DFT results

## wurtzite GaN, pair made of a substitutional Cd impurity at the Ga site and a substitutional P impurity at the N site, charge 0, spin 1/2, about Cs symmetry, nucleus: Ga with 4 N at 1.93 to 1.95 Å, 4.91 Å from the atom with the most spin, mean of 2 alike
DD-PBE0 on HSE06 geometries results
⁶⁹Ga quadrupole coupling constant: -5.64 MHz
Voronoi spin population of the atom: 0.003 electrons

## β-Ga₂O₃ (C2/m), pair made of a substitutional Fe impurity at the Ga site and a substitutional In impurity at the Ga site, charge +1, spin 2, on the Ga site with 6 O at a mean 2.00 Å and the Ga site with 6 O at a mean 2.00 Å, about C1 symmetry, nucleus: Ga with 6 O at 1.91 to 2.13 Å, 3.03 Å from the atom with the most spin
hybrid DFT (HSE06) results
remark: the ground state is unsure
⁶⁹Ga quadrupole coupling constant: 13.5 MHz
quadrupolar asymmetry parameter η_Q: 0.60
Voronoi spin population of the atom: 0.005 electrons
integrated s spin density inside the atomic PAW sphere: 0.003 electrons
PAW-sphere p spin population of the atom: 0.003 electrons